Simulation summary

r²SCAN predicts that orthorhombic Ag3Au2Zn2 intermetallic (Immm) has an ω_p of 7.68 eV, a v_F,rms of 11.0 ×10⁵ m/s, a ρλ of 9.89 ×10⁻¹⁶ Ω m², a smallest principal plasma frequency of 7.32 eV, a highest plasma frequency ω_p in any direction of 8.34 eV and a resistivity scaling figure of merit ρλ for the best axis of 9.07 ×10⁻¹⁶ Ω m².

r²SCAN gives tetragonal Mg2PdSn intermetallic (P4/mmm) an ω_p of 7.25 eV, a v_F,rms of 11.1 ×10⁵ m/s, a ρλ of 11.4 ×10⁻¹⁶ Ω m², a smallest principal plasma frequency of 6.44 eV, a highest plasma frequency ω_p in any direction of 7.62 eV and a resistivity scaling figure of merit ρλ for the best axis of 10.6 ×10⁻¹⁶ Ω m².

r²SCAN predicts that tetragonal Pt2AuAl2 intermetallic (P4/mbm) has an ω_p of 5.49 eV, a v_F,rms of 9.65 ×10⁵ m/s, a ρλ of 17.5 ×10⁻¹⁶ Ω m², a smallest principal plasma frequency of 4.82 eV, a highest plasma frequency ω_p in any direction of 5.79 eV and a resistivity scaling figure of merit ρλ for the best axis of 16.4 ×10⁻¹⁶ Ω m².

r²SCAN predicts that rhombohedral CaPd4GaSn2 intermetallic (R-3m) has an ω_p of 5.90 eV, a v_F,rms of 8.23 ×10⁵ m/s, a ρλ of 11.9 ×10⁻¹⁶ Ω m², a smallest principal plasma frequency of 4.52 eV, a highest plasma frequency ω_p in any direction of 6.48 eV and a resistivity scaling figure of merit ρλ for the best axis of 10.0 ×10⁻¹⁶ Ω m².

r²SCAN gives Mg2Pd5Si (Pbam) an ω_p of 3.50 eV, a v_F,rms of 5.74 ×10⁵ m/s, a ρλ of 25.2 ×10⁻¹⁶ Ω m², a smallest principal plasma frequency of 3.45 eV, a highest plasma frequency ω_p in any direction of 3.53 eV and a resistivity scaling figure of merit ρλ for the best axis of 24.2 ×10⁻¹⁶ Ω m².

r²SCAN gives CaAuIn4 (Cmcm) an ω_p of 4.49 eV, a v_F,rms of 8.38 ×10⁵ m/s, a ρλ of 22.4 ×10⁻¹⁶ Ω m², a smallest principal plasma frequency of 4.15 eV, a highest plasma frequency ω_p in any direction of 5.10 eV and a resistivity scaling figure of merit ρλ for the best axis of 18.7 ×10⁻¹⁶ Ω m².

r²SCAN predicts that tetragonal yttrium scandium gold oxide (Y2ScAuO) (P4/mmm) has an ω_p of 2.84 eV, a v_F,rms of 2.68 ×10⁵ m/s, a ρλ of 18.7 ×10⁻¹⁶ Ω m², a smallest principal plasma frequency of 2.74 eV, a highest plasma frequency ω_p in any direction of 3.03 eV and a resistivity scaling figure of merit ρλ for the best axis of 14.8 ×10⁻¹⁶ Ω m².

r²SCAN predicts that monoclinic Pd6AuZn intermetallic (C2/m) has an ω_p of 4.38 eV, a v_F,rms of 3.36 ×10⁵ m/s, a ρλ of 11.9 ×10⁻¹⁶ Ω m², a smallest principal plasma frequency of 3.72 eV, a highest plasma frequency ω_p in any direction of 4.76 eV and a resistivity scaling figure of merit ρλ for the best axis of 9.87 ×10⁻¹⁶ Ω m².

r²SCAN gives orthorhombic yttrium cobalt telluride (Y6Co2Te) (Immm) an ω_p of 1.32 eV, a v_F,rms of 1.86 ×10⁵ m/s, a ρλ of 57.6 ×10⁻¹⁶ Ω m², a smallest principal plasma frequency of 1.20 eV, a highest plasma frequency ω_p in any direction of 1.45 eV and a resistivity scaling figure of merit ρλ for the best axis of 47.5 ×10⁻¹⁶ Ω m².

r²SCAN predicts that rhombohedral palladium gallium oxide (PdGaO2) (R-3m) has an ω_p of 3.86 eV, a v_F,rms of 7.43 ×10⁵ m/s, a ρλ of 24.6 ×10⁻¹⁶ Ω m², a smallest principal plasma frequency of 1.08 eV, a highest plasma frequency ω_p in any direction of 4.66 eV and a resistivity scaling figure of merit ρλ for the best axis of 16.9 ×10⁻¹⁶ Ω m².

r²SCAN gives monoclinic Ni6Cu5In intermetallic (P2/m) an ω_p of 4.42 eV, a v_F,rms of 3.65 ×10⁵ m/s, a ρλ of 10.3 ×10⁻¹⁶ Ω m², a smallest principal plasma frequency of 3.90 eV, a highest plasma frequency ω_p in any direction of 4.88 eV and a resistivity scaling figure of merit ρλ for the best axis of 9.03 ×10⁻¹⁶ Ω m².

r²SCAN predicts that monoclinic Fe2Rh5Pt5 intermetallic (C2/m) has an ω_p of 3.24 eV, a v_F,rms of 2.56 ×10⁵ m/s, a ρλ of 13.0 ×10⁻¹⁶ Ω m², a smallest principal plasma frequency of 2.61 eV, a highest plasma frequency ω_p in any direction of 3.68 eV and a resistivity scaling figure of merit ρλ for the best axis of 10.2 ×10⁻¹⁶ Ω m².